Calculated properties

Compound  Symmetry  Theory  Result
LiLaTl2  #225  r2SCAN  E_f -0.44 eV per atom
AgAu2Zn5  #139  r2SCAN  nearest-neighbour Au–Zn distance 2.68 Å; nearest-neighbour Ag–Zn distance 2.71 Å; Zn–Zn nearest-neighbor distance 2.71 Å
NiPdSi2  #11  r2SCAN  absorptive part of the interband relative permittivity at 3 eV 15; absorptive part of the interband relative permittivity at 5 eV 11
ordered LaNiAs0.5P0.5  #187  r2SCAN  E_f -1.22 eV per atom